First-principles data

With hybrid DFT (HSE06), we obtain for monoclinic Ga₃HfBr₇ (Cm, no. 8) a calculated minimum direct energy gap of 3.20 eV, a calculated band gap with SOC of 3.03 eV and a calculated Eg^dir (with SOC) of 3.16 eV. With hybrid DFT (HSE06), we obtain for cubic SrLa₂Se₄ (Fd3̄m, no. 227) a calculated minimum direct energy gap of 3.16 eV and a calculated band gap with SOC of 3.05 eV.